DFT results

thallium barium chromium oxide (Tl2BaCr2O8) (space group R-3m, no. 166)
functional: r²SCAN
computed band gap: 2.73 eV